Computed values

Within RPBE, diffusion of the Al vacancy along the coincidence interface of Al-terminated θ-CuAl2(001) with Ti(0001) (matched at 3:15 surface cells, rotated by 15°, Ti strained by 0.1% and -3.6%) (remark: the same calculation in r2SCAN missed its lab check; an idealized interface; metastable, as the host can rebuild around the defect; not relaxed in its magnetic state; the interface was relaxed in a higher electronic state) is found to have an E_segr vs the same defect in bulk CuAl2 (<0 = bound) of -0.52 eV.

a free-standing (011) film of 8 cation layers cut from polar orthorhombic (Pca21) ZrO2 (polar axis c, with 4 H2O taken up on each face and 1 × (H⁺ taken off on the positive face and H⁺ added on the negative face) per 38 Å² cell) was studied in r2SCAN+rVV10 (remark: not checked against measurements), where its avg. bond length (cation layer no. 1 from the +P surface) equals 2.123 Å, its avg. bond length (cation layer no. 2 from the +P surface) equals 2.158 Å, its avg. bond length (cation layer no. 3 from the +P surface) equals 2.148 Å, its avg. bond length (cation layer no. 4 from the +P surface) equals 2.149 Å, its avg. bond length (cation layer no. 5 from the +P surface) equals 2.148 Å and its avg. bond length (cation layer no. 6 from the +P surface) equals 2.150 Å.

Within r2SCAN with semicore states, a Zn atom (bonded to 4 O at 1.93 to 2.06 Å) (the higher in coupling of 2 such) in amorphous Ga-Zn oxide (Ga:Zn = 1:5) (defect-free, quenched sample 1) (remark: such values missed their lab check; a learned potential made the glass) is found to have a ⁶⁷Zn C_Q of 21.7 MHz.

rutile TiO2 with 1 Y for Ti and 1 Ta for Ti in 8 formula units (lowest arrangement found, stress-free, space group Cm) was studied in HSE06 on r2SCAN+rVV10 geometries (remark: not checked against measurements), where its calculated energy gap equals 3.6 eV.